DFT results

| Compound | Symmetry | System | Theory | Static permittivity, as AMSET was given it | Polar phonon's effective energy [meV] |
|---|---|---|---|---|---|
| pyrite-type CdS2 | Pa-3, #205 | temperature: 900, bands: hse06, carriers: electrons, doping: 19 | phonons at Γ and the response to a field (r2SCAN) | 13.0 | 25 |